- diniobium nitride in P-31m, fluorine trapped by the nitrogen vacancy, lowest in energy of the symmetry-distinct N sites, F–Nb coordination number 6: RPBE on rescaled r²SCAN geometries (remark: not checked against measurements) binding energy of interstitial F to the vacancy (positive if they attract, without zero-point energy) 0.99 eV, binding energy of interstitial F to the vacancy (positive if they attract, with zero-point energy from r2SCAN) 1.02 eV